Task: estimate the r2SCAN meta-GGA result for an O atom (bonded to 1 In, 2 Ga and 1 Zn; 2.86 Å from the defect) at an O vacancy holding one H (charge +1; as H on metal; the missing O was bonded to 3 In; nearest metals In at 2.1 Å, In at 2.1 Å, In at 2.2 Å, Zn at 2.9 Å and Ga at 3.4 Å) in amorphous InGaZnO4 cooled from the melt at 3 K/ps (remark: such values missed their lab check; a learned potential made the glass; the sign means little, as η is near 1).
Answer: quadrupole coupling C_Q of ¹⁷O 3.10 MHz and field-gradient asymmetry η 0.94